{"compound": "Ta4GaAlC2", "space_group": "P-6m2", "method": "r2SCAN", "elastic constant (C11) [GPa]": 355, "elastic constant (C12) [GPa]": 127, "elastic constant (C13) [GPa]": 146, "elastic constant (C33) [GPa]": 343, "elastic constant (C44) [GPa]": 159}
{"compound": "Ba2Nd2Fe4O11", "space_group": "Cmmm", "method": "r²SCAN+U", "elastic constant (C44) [GPa]": 80.5, "elastic constant (C55) [GPa]": 118, "elastic constant (C66) [GPa]": 78.5}
{"compound": "ScRuCu2", "space_group": "P4/mmm", "method": "r2SCAN", "elastic constant (C11) [GPa]": 177, "elastic constant (C12) [GPa]": 144, "elastic constant (C13) [GPa]": 125, "elastic constant (C33) [GPa]": 199, "elastic constant (C44) [GPa]": 97.8, "elastic constant (C66) [GPa]": 64.0}
{"compound": "CoTeS2", "space_group": "R-3m", "method": "r2SCAN", "remark": "elastically unstable", "elastic constant (C11) [GPa]": 130, "elastic constant (C12) [GPa]": 97.9, "elastic constant (C13) [GPa]": 41.3, "elastic constant (C33) [GPa]": 234, "elastic constant (C44) [GPa]": -1.6, "elastic constant (C14) [GPa]": 5.9}